SCAN gives PtPdV6Si2Ge2 in Pm an electronic DOS in a window of about ±0.4 eV centered on the Fermi energy of 0.674 states/eV per atom. r2SCAN+rVV10 predicts that the (010) surface of Y3Pt2Ni in P21/m (8.7 Å film) (remark: doubtful: it includes the strain energy of another functional's geometry) has a surface formation energy of 1.61 J m⁻². r2SCAN predicts that Ba on the Y site (BaY) in 2H-CuYO2 in No. 194 (1 out of 8) has a lattice constant a of 3.596 angstrom, a unit-cell edge length c of 11.37 angstrom, a mean dopant-site bond length (CN = 6) of 2.569 angstrom and a change in cell volume per atom of 3.927 %. HSE06 gives a neutral Cs-on-Rb antisite in CsRbCd2P2 in P-3m1 (24-atom cell, from the pure elements) (remark: doubtful: it includes the strain energy of another functional's geometry) a ΔEf of 0.10 eV.